DFT results

DFT (r2SCAN) run on InAgTe2 (No. 122), -1.6% biaxial strain parallel to (100) finished: lowest Γ-point phonon frequency excluding acoustic modes (imaginary reported as negative) = 27.07 cm-1
DFT (PBEsol) run on MgYAlGe2 (P3m1) finished: ρ(300 K) = 36.7 μΩ-cm